Computed values

crystal & system & method & remark & principal ¹⁴N hyperfine value (smallest in size) [MHz] & principal ¹⁴N hyperfine value (middle in size) [MHz] & principal ¹⁴N hyperfine value (largest in size) [MHz] & core-polarization part of the isotropic ¹⁴N hyperfine coupling [MHz] \\
\hline
β-silicon nitride & P incorporated on the Si sublattice, charge 0, spin 1/2, about C1 symmetry, nucleus: N with 1 P at 1.68 Å and 2 Si at 1.74 to 1.76 Å, 1.68 Å from the atom with the most spin & hybrid DFT (HSE06) & this charge is never the stable one & 50.0 & 50.4 & 56.9 & -0.94 \\